Within r2SCAN+rVV10, an isolated AlN(110) slab of 9 cation planes built from the B1 (Fm-3m) phase (bare) (remark: not checked against measurements) is found to have a surface stress along the cell's 2.85 Å edge (positive if tensile) of -8.57 N/m, a surface stress perpendicular to the cell's 2.85 Å edge (positive if tensile) of 11.01 N/m and a magnitude of the shear surface stress along the cell's 2.85 Å edge of 0.01 N/m.